Simulation summary

chalcopyrite CdSiAs2 (space group I-42d); HSE06 with spin-orbit coupling where it matters, over all directions; effective mass of electrons: 0.09 mₑ
c-hafnium(IV) nitride; HSE06 with spin-orbit coupling where it matters, over all directions; effective mass of electrons: 0.41 mₑ